monoclinic CoICl (Cc)
functional: r²SCAN+U
net magnetic moment: 0.0 μB/atom

KBF4 (F-43m)
functional: HSE06
net magnetic moment: 0.0 μB/atom

monoclinic Li2MnCrO4 (C2/c)
functional: HSE06
net magnetic moment: 0.0 μB/atom

orthorhombic iodine pentoxide (Fdd2)
functional: r²SCAN+rVV10
net magnetic moment: 0.0 μB/atom

cubic Os3Al (Fm-3m)
functional: r2SCAN
net magnetic moment: 0.3 μB/atom

monoclinic Fe2AsS3 (P21)
functional: r2SCAN
net magnetic moment: 0.2 μB/atom

TaBr4F (I4/m)
functional: r²SCAN+rVV10
net magnetic moment: 0.0 μB/atom

cubic LiCaBi (F-43m)
functional: r²SCANh
net magnetic moment: 0.0 μB/atom